{"formula": "diamond cubic Si", "sg": "Fd-3m", "case": "C on Si's site next to interstitial N, charge 0, C1 symmetry, local vibrational mode: the 2nd highest of 5", "xc": "DFT-r2SCAN", "vibrational frequency in the harmonic approximation [1/cm]": 761, "harmonic vibrational frequency (64-site supercell, single k-point) [1/cm]": 749, "ν̃_harm (¹⁴N → ¹⁵N at the defect's N) [1/cm]": 742}
{"formula": "α-quartz SiO2", "sg": "No. 154", "case": "Li-B pair (Li(i)–B(Si)), charge 0, C1 but nearly C2 symmetry, local vibrational mode: the 4th highest of 4, in a phonon gap", "xc": "DFT-r2SCAN", "remark": "its lab check passed, but had no case like this; may lie within the host's longitudinal optical band", "vibrational frequency in the harmonic approximation [1/cm]": 898, "harmonic vibrational frequency with the defect's ¹¹B replaced by ¹⁰B [1/cm]": 927}